First-principles data

Within DFT (r2SCAN), the (021) face of vanadium tungsten nitride (V₄₇WN₂₄) (Cm) is found to have a γ_surf of 2.94 J/m2.
Within DFT (r2SCAN), the (101̄2) face of cesium potassium aluminum antimonide (Cs₆K₃AlSb₄) (P6₃/mmc) is found to have an adsorption energy of the undissociated CH₄ molecule with the r²SCAN meta-GGA of -0.08 eV.